| formula | case | theory | remark | result |
|---|---|---|---|---|
| OCH3-covered SiO2(101) in the α-cristobalite phase with an areal density of 4.9 OCH3/nm² | MoOCl4 adsorbed, 1.63 nm² cell | transition-state theory on ωB97M-V//r²SCAN+rVV10 | not checked against measurements | Arrhenius activation energy of molecular desorption (250 °C) 0.70 eV; log10 of the rate constant of molecular desorption in s⁻¹ (150 °C) 9.0; log10 of the rate constant of molecular desorption in s⁻¹ (250 °C) 10.6; log10 of the rate constant of molecular desorption in s⁻¹ (350 °C) 11.7; log10 of the rate constant of molecular desorption in s⁻¹ (450 °C) 12.4 |
| amorphous WO3 with 4.1 OH per nm² (a model of tungsten's native oxide) | MoCl5 adsorbed on a full inhibitor layer of acetic acid (bound by AcOH + OH* → C2H3O2* + H2O; 3.4 per nm²), less one molecule per cell,, 1.46 nm² cell | transition-state theory on r²SCAN+rVV10 | not checked against measurements; one patch of a glass that a learned potential made; with estimated vibrations | Arrhenius activation energy of molecular desorption (400 °C) 1.03 eV; log10 of the prefactor of molecular desorption in s⁻¹ (400 °C) 17.6; log10 of the rate constant of molecular desorption in s⁻¹ (250 °C) 7.6; log10 of the rate constant of molecular desorption in s⁻¹ (400 °C) 9.8; log10 of the rate constant of molecular desorption in s⁻¹ (550 °C) 11.2 |
| bare RuO2(110) slab | HfCl4 adsorbed on a full inhibitor layer of aniline (bound by aniline → C6H6N* + H*; 1.7 per nm²), 1.18 nm² cell | transition-state theory on rev-vdW-DF2//r²SCAN+rVV10 | not checked against measurements; its electronic state is in doubt; r2SCAN+rVV10's magnetism here may be an artefact; with estimated vibrations | Arrhenius activation energy of molecular desorption (250 °C) 2.48 eV; log10 of the rate constant of molecular desorption in s⁻¹ (150 °C) -11.3; log10 of the rate constant of molecular desorption in s⁻¹ (250 °C) -5.6; log10 of the rate constant of molecular desorption in s⁻¹ (350 °C) -1.8 |
| bare Co(0001) | HfCl4 adsorbed on a full inhibitor layer of trimethoxy(propyl)silane (bound by Si(nPr)(OMe)3 → SiC6H15O3* + ½ H2; 1.4 per nm²), 1.47 nm² cell | transition-state theory on optB88-vdW//r²SCAN+rVV10 | not checked against measurements; the inhibitors move aside, over an unknown barrier; with estimated vibrations | Arrhenius activation energy of molecular desorption (250 °C) 2.40 eV; log10 of the rate constant of molecular desorption in s⁻¹ (150 °C) -12.3; log10 of the rate constant of molecular desorption in s⁻¹ (250 °C) -6.8; log10 of the rate constant of molecular desorption in s⁻¹ (350 °C) -3.1 |
| clean W(110) surface | Mo(CO)6 adsorbed on a full inhibitor layer of (dimethylamino)dimethyl(octyl)silane (bound by SiMe2(nOct)(NMe2) → SiC11H26N* + CH3*; 1.3 per nm²), 1.48 nm² cell | transition-state theory on r²SCAN+rVV10 | not checked against measurements; it binds more strongly between the inhibitors; with estimated vibrations | Arrhenius activation energy of molecular desorption (250 °C) 0.56 eV; log10 of the prefactor of molecular desorption in s⁻¹ (250 °C) 16.4; log10 of the rate constant of molecular desorption in s⁻¹ (150 °C) 9.8; log10 of the rate constant of molecular desorption in s⁻¹ (250 °C) 11.1; log10 of the rate constant of molecular desorption in s⁻¹ (350 °C) 11.9 |
| bare TaN(100) (cubic, distorted) | tetrakis(dimethylamido)hafnium adsorbed on a full inhibitor layer of aniline (bound by aniline → C6H6N* + ½ H2; 3.9 per nm²), 1.54 nm² cell | transition-state theory on optB88-vdW//r²SCAN+rVV10 | not checked against measurements; its electronic state is in doubt; the ideal slab's distortion is peculiar to this cell; with estimated vibrations | Arrhenius activation energy of molecular desorption (250 °C) 0.86 eV; log10 of the rate constant of molecular desorption in s⁻¹ (150 °C) 8.9; log10 of the rate constant of molecular desorption in s⁻¹ (250 °C) 10.8; log10 of the rate constant of molecular desorption in s⁻¹ (350 °C) 12.2 |
| GaN(0001) with three OH and one H2O per four surface Ga atoms | RuO4 adsorbed, 1.05 nm² cell | transition-state theory on optB88-vdW//r²SCAN+rVV10 | not checked against measurements; the polar slab has an unscreened field; the slab has a lower form | Arrhenius activation energy of molecular desorption (250 °C) 0.33 eV; log10 of the rate constant of molecular desorption in s⁻¹ (150 °C) 11.4; log10 of the rate constant of molecular desorption in s⁻¹ (250 °C) 12.2; log10 of the rate constant of molecular desorption in s⁻¹ (350 °C) 12.7; log10 of the rate constant of molecular desorption in s⁻¹ (450 °C) 13.1 |
| amorphous HfO2 with 6.7 OH/nm² | (cyclopentadienyl)trimethoxohafnium adsorbed on a full inhibitor layer of (dimethylamino)trimethylsilane (bound by SiMe3(NMe2) + H* → SiC3H9* + C2H7N; 2.5 per nm²), 1.19 nm² cell | transition-state theory on r²SCAN+rVV10 | not checked against measurements; one patch of a glass that a learned potential made; with estimated vibrations | Arrhenius activation energy of molecular desorption (250 °C) 0.79 eV; log10 of the prefactor of molecular desorption in s⁻¹ (250 °C) 18.3; log10 of the rate constant of molecular desorption in s⁻¹ (150 °C) 8.9; log10 of the rate constant of molecular desorption in s⁻¹ (250 °C) 10.8; log10 of the rate constant of molecular desorption in s⁻¹ (350 °C) 12.0 |
| (2×1)-reconstructed Si(100) with each dimer capped by one NH2 and one H (NH2 groups all on the same side of the row) | MoCl5 adsorbed on a full inhibitor layer of butanethiol (bound by BuSH + NH2* → C4H9S* + NH3; 3.4 per nm²), less one molecule per cell,, 1.18 nm² cell | transition-state theory on optB88-vdW//r²SCAN+rVV10 | not checked against measurements; with estimated vibrations | Arrhenius activation energy of molecular desorption (400 °C) 1.27 eV; log10 of the rate constant of molecular desorption in s⁻¹ (250 °C) 5.4; log10 of the rate constant of molecular desorption in s⁻¹ (400 °C) 8.1; log10 of the rate constant of molecular desorption in s⁻¹ (550 °C) 9.9 |
| bare W-terminated WC(0001) | tricarbonyl(trimethylenemethane)ruthenium adsorbed, 0.88 nm² cell | transition-state theory on r²SCAN+rVV10 | not checked against measurements; the adsorbed molecule has a nearly broken bond | Arrhenius activation energy of molecular desorption (250 °C) 6.45 eV; log10 of the prefactor of molecular desorption in s⁻¹ (250 °C) 20.4; log10 of the rate constant of molecular desorption in s⁻¹ (150 °C) -56.4; log10 of the rate constant of molecular desorption in s⁻¹ (250 °C) -41.7; log10 of the rate constant of molecular desorption in s⁻¹ (350 °C) -31.8; log10 of the rate constant of molecular desorption in s⁻¹ (450 °C) -24.6 |
| a-Si3N4 with an areal density of 4.3 per nm² for NH2 and 4.3 per nm² for NH | tricarbonyl(trimethylenemethane)ruthenium adsorbed on a full inhibitor layer of octylphosphonic acid (bound by OctPO3H2 + NH2* → PC8H18O3* + NH3; 4.3 per nm²), less one molecule per cell,, 1.16 nm² cell | transition-state theory on optB88-vdW//r²SCAN+rVV10 | not checked against measurements; energies may be too low, as the slab itself rearranged; one patch of a glass that a learned potential made; the reference layer relaxed to a lower form; the slab has a lower form; with estimated vibrations | Arrhenius activation energy of molecular desorption (250 °C) 0.83 eV; log10 of the rate constant of molecular desorption in s⁻¹ (150 °C) 7.7; log10 of the rate constant of molecular desorption in s⁻¹ (250 °C) 9.6; log10 of the rate constant of molecular desorption in s⁻¹ (350 °C) 10.8 |
| amorphous Al2O3 with 7.2 OH/nm² | WCl5 adsorbed on a full inhibitor layer of bis(dimethylamino)dimethylsilane (bound by SiMe2(NMe2)2 + H* → SiC4H12N* + C2H7N; 1.8 per nm²), 1.11 nm² cell | transition-state theory on r²SCAN+rVV10 | not checked against measurements; it binds more strongly between the inhibitors; one patch of a glass that a learned potential made; rates may be too high at low temperature; the slab has a lower form; with estimated vibrations | Arrhenius activation energy of molecular desorption (400 °C) 0.93 eV; log10 of the prefactor of molecular desorption in s⁻¹ (400 °C) 18.7; log10 of the rate constant of molecular desorption in s⁻¹ (250 °C) 9.7; log10 of the rate constant of molecular desorption in s⁻¹ (400 °C) 11.7; log10 of the rate constant of molecular desorption in s⁻¹ (550 °C) 13.0 |
| clean Ru(0001) surface | triisobutylaluminium adsorbed on a full inhibitor layer of butanethiol (bound by BuSH → C4H9S* + ½ H2; 5.7 per nm²), less one molecule per cell,, 1.57 nm² cell | transition-state theory on optB88-vdW//r²SCAN+rVV10 | not checked against measurements; with estimated vibrations | Arrhenius activation energy of molecular desorption (250 °C) 1.05 eV; log10 of the rate constant of molecular desorption in s⁻¹ (150 °C) 7.0; log10 of the rate constant of molecular desorption in s⁻¹ (250 °C) 9.4; log10 of the rate constant of molecular desorption in s⁻¹ (350 °C) 11.0 |
| bare TiN(100) | MoO2Cl2 adsorbed on a full inhibitor layer of hexafluoroacetylacetone (enol) (bound by Hhfac → C5HO2F6* + ½ H2; 2.8 per nm²), less one molecule per cell,, 1.78 nm² cell | transition-state theory on optB88-vdW//r²SCAN+rVV10 | not checked against measurements; its electronic state is in doubt; with estimated vibrations | Arrhenius activation energy of molecular desorption (400 °C) 2.50 eV; log10 of the rate constant of molecular desorption in s⁻¹ (250 °C) -5.0; log10 of the rate constant of molecular desorption in s⁻¹ (400 °C) 0.4; log10 of the rate constant of molecular desorption in s⁻¹ (550 °C) 3.8 |
| clean Cu(111) surface | bis(hexafluoroacetylacetonato)copper adsorbed on a full inhibitor layer of aniline (bound by aniline → C6H6N* + ½ H2; 5.4 per nm²), 1.48 nm² cell | transition-state theory on rev-vdW-DF2//r²SCAN+rVV10 | not checked against measurements; crowded by its periodic images; with estimated vibrations | Arrhenius activation energy of molecular desorption (250 °C) 0.88 eV; log10 of the rate constant of molecular desorption in s⁻¹ (150 °C) 8.3; log10 of the rate constant of molecular desorption in s⁻¹ (250 °C) 10.3; log10 of the rate constant of molecular desorption in s⁻¹ (350 °C) 11.7 |
| hydroxylated hexagonal La2O3(0001), with 10.0 OH per nm² | (cyclopentadienyl)tris(dimethylamido)hafnium adsorbed, 1.20 nm² cell | transition-state theory on HSE06-D3(BJ)//r²SCAN+rVV10 | not checked against measurements; includes a rearrangement of the surface; the slab has a lower form; the surface has many forms, and lower ones may exist | Arrhenius activation energy of molecular desorption (250 °C) 1.53 eV; log10 of the rate constant of molecular desorption in s⁻¹ (150 °C) 4.7; log10 of the rate constant of molecular desorption in s⁻¹ (250 °C) 8.2; log10 of the rate constant of molecular desorption in s⁻¹ (350 °C) 10.6; log10 of the rate constant of molecular desorption in s⁻¹ (450 °C) 12.3 |
| OH-covered wurtzite CoO(0001) (5.7 bridging OH/nm²) as a model for the native oxide on Co | MoCl5 adsorbed on a full inhibitor layer of 3-hexyne (bound by hexyne + H* → C6H11*; 2.8 per nm²), 1.40 nm² cell | transition-state theory on optB88-vdW//r²SCAN+rVV10 | not checked against measurements; the adsorbed precursor is ionized, so this holds only at about one per cell; this method nearly closes the oxide's gap; with estimated vibrations | Arrhenius activation energy of molecular desorption (400 °C) 1.10 eV; log10 of the rate constant of molecular desorption in s⁻¹ (250 °C) 5.9; log10 of the rate constant of molecular desorption in s⁻¹ (400 °C) 8.3; log10 of the rate constant of molecular desorption in s⁻¹ (550 °C) 9.8 |
| H-terminated Ge(100)-(2×1), one H per surface dimer atom | Si2H6 adsorbed, 1.28 nm² cell | transition-state theory on HSE06-D3(BJ)//r²SCAN+rVV10 | not checked against measurements | Arrhenius activation energy of molecular desorption (250 °C) 0.45 eV; log10 of the rate constant of molecular desorption in s⁻¹ (150 °C) 10.1; log10 of the rate constant of molecular desorption in s⁻¹ (250 °C) 11.1; log10 of the rate constant of molecular desorption in s⁻¹ (350 °C) 11.8; log10 of the rate constant of molecular desorption in s⁻¹ (450 °C) 12.3 |
| bare Si-Co-Si-terminated CoSi2(111) surface | MoO2Cl2 adsorbed on a full inhibitor layer of butanethiol (bound by BuSH → C4H9S* + H*; 3.6 per nm²), less one molecule per cell,, 1.10 nm² cell | transition-state theory on r²SCAN+rVV10 | not checked against measurements; with estimated vibrations | Arrhenius activation energy of molecular desorption (400 °C) 2.36 eV; log10 of the prefactor of molecular desorption in s⁻¹ (400 °C) 19.3; log10 of the rate constant of molecular desorption in s⁻¹ (250 °C) -3.5; log10 of the rate constant of molecular desorption in s⁻¹ (400 °C) 1.6; log10 of the rate constant of molecular desorption in s⁻¹ (550 °C) 4.8 |
| amorphous Ta2O5 with 4.7 OH per nm², carrying the product of O-H* + Ru(acac)3 → O-Ru(acac)2* + Hacac | H2 adsorbed, 1.27 nm² cell | transition-state theory on r²SCAN+rVV10 | not checked against measurements; a structure isn't fully relaxed; one patch of a glass that a learned potential made; the slab has a lower form | Arrhenius activation energy of molecular desorption (250 °C) 0.62 eV; log10 of the prefactor of molecular desorption in s⁻¹ (250 °C) 15.2; log10 of the rate constant of molecular desorption in s⁻¹ (150 °C) 7.8; log10 of the rate constant of molecular desorption in s⁻¹ (250 °C) 9.2; log10 of the rate constant of molecular desorption in s⁻¹ (350 °C) 10.2; log10 of the rate constant of molecular desorption in s⁻¹ (450 °C) 10.9 |
| clean Mo(110) surface | MoF6 adsorbed on a full inhibitor layer of bis(dimethylamino)dimethylsilane (bound by SiMe2(NMe2)2 → SiC6H17N2* + ½ H2; 2.0 per nm²), 1.54 nm² cell | transition-state theory on r²SCAN+rVV10 | not checked against measurements; the adsorbed precursor is ionized, so this holds only at about one per cell; with estimated vibrations | Arrhenius activation energy of molecular desorption (400 °C) 2.50 eV; log10 of the prefactor of molecular desorption in s⁻¹ (400 °C) 15.3; log10 of the rate constant of molecular desorption in s⁻¹ (250 °C) -8.8; log10 of the rate constant of molecular desorption in s⁻¹ (400 °C) -3.4; log10 of the rate constant of molecular desorption in s⁻¹ (550 °C) 0.0 |
| AlN(0001), with NH2 on three in four of the top Al atoms and NH3 on the rest, carrying the product of N-H* + MoO2(acac)2 → N-MoO(OH)(acac)2* | H2 adsorbed, 1.00 nm² cell | transition-state theory on HSE06-D3(BJ)//r²SCAN+rVV10 | not checked against measurements; the polar slab has an unscreened field; the precursor's own reaction is doubtful; the reference surface relaxed to a lower form | Arrhenius activation energy of molecular desorption (250 °C) 0.05 eV; log10 of the rate constant of molecular desorption in s⁻¹ (150 °C) 12.7; log10 of the rate constant of molecular desorption in s⁻¹ (250 °C) 12.8; log10 of the rate constant of molecular desorption in s⁻¹ (350 °C) 12.9; log10 of the rate constant of molecular desorption in s⁻¹ (450 °C) 12.9 |
| hydroxylated monoclinic ZrO2 (-111) surface with a bridging OH density of 4.5 nm⁻² | MoCl5 adsorbed on a full inhibitor layer of ethanol (bound by EtOH + OH* → C2H5O* + H2O; 4.5 per nm²), 1.33 nm² cell | transition-state theory on r²SCAN+rVV10 | not checked against measurements; with estimated vibrations | Arrhenius activation energy of molecular desorption (400 °C) 0.50 eV; log10 of the prefactor of molecular desorption in s⁻¹ (400 °C) 16.5; log10 of the rate constant of molecular desorption in s⁻¹ (250 °C) 11.7; log10 of the rate constant of molecular desorption in s⁻¹ (400 °C) 12.8 |
| bare Pnma-NiSi(010) (b < a, c) | MoO2Cl2 adsorbed on a full inhibitor layer of aniline (bound by aniline → C6H6N* + H*; 2.7 per nm²), less one molecule per cell,, 1.13 nm² cell | transition-state theory on optB88-vdW//r²SCAN+rVV10 | not checked against measurements; the slab has a lower form; with estimated vibrations | Arrhenius activation energy of molecular desorption (400 °C) 2.45 eV; log10 of the rate constant of molecular desorption in s⁻¹ (250 °C) -5.4; log10 of the rate constant of molecular desorption in s⁻¹ (400 °C) -0.1; log10 of the rate constant of molecular desorption in s⁻¹ (550 °C) 3.2 |
| amorphous MoO3 with 4.1 OH/nm² (model of the native oxide on Mo) | HfCl4 adsorbed on a full inhibitor layer of pyridine (bound by pyridine → C5H4N* + H*; 2.0 per nm²), less one molecule per cell,, 1.46 nm² cell | transition-state theory on optB88-vdW//r²SCAN+rVV10 | not checked against measurements; a better pose may have been missed; one patch of a glass that a learned potential made; with estimated vibrations | Arrhenius activation energy of molecular desorption (250 °C) 1.75 eV; log10 of the rate constant of molecular desorption in s⁻¹ (150 °C) -2.6; log10 of the rate constant of molecular desorption in s⁻¹ (250 °C) 1.4; log10 of the rate constant of molecular desorption in s⁻¹ (350 °C) 4.1 |
| pristine C54-TiSi2(001) | H2 adsorbed on a full inhibitor layer of trimethoxy(propyl)silane (bound by Si(nPr)(OMe)3 → SiC5H13O2* + CH3O*; 1.3 per nm²), 1.57 nm² cell | transition-state theory on r²SCAN+rVV10 | this method missed its lab check on layers' densities and losses; the slab has a lower form | Arrhenius activation energy of molecular desorption (250 °C) 0.27 eV; log10 of the prefactor of molecular desorption in s⁻¹ (250 °C) 14.8; log10 of the rate constant of molecular desorption in s⁻¹ (150 °C) 11.6; log10 of the rate constant of molecular desorption in s⁻¹ (250 °C) 12.2; log10 of the rate constant of molecular desorption in s⁻¹ (350 °C) 12.6; log10 of the rate constant of molecular desorption in s⁻¹ (450 °C) 12.9 |